ordered Mg₀.₅Zn₀.₅O (Pmc2₁), substitutional Re impurity at the Zn site (Re(Zn)), an ordered alloy / r2SCAN / d_min(Re–O), q = +4 1.78 Å / distance of the Re atom from the lattice site, charge +4 0.27 Å / d_min(Re–O), q = +3 1.86 Å / distance of the Re atom from the lattice site, charge +3 0.29 Å / d_min(Re–O), q = +2 1.90 Å / distance of the Re atom from the lattice site, charge +2 0.35 Å